DFT results

Task: estimate the DFT-HSE06 result for Ge_Pd in palladium ditelluride (PdTe₂) (space group No. 164) (1 out of 9) (remark: doubtful).
Answer: density of states within about 0.4 eV of the Fermi level 0.353 states/eV per atom

Q: What does DFT-HSE06 give for the (010) surface of HfZrGe2 (space group Pmc21) (16.0 Å film) (remark: doubtful: it includes the strain energy of another functional's geometry)?
A: The surface energy is 2.29 J/m2.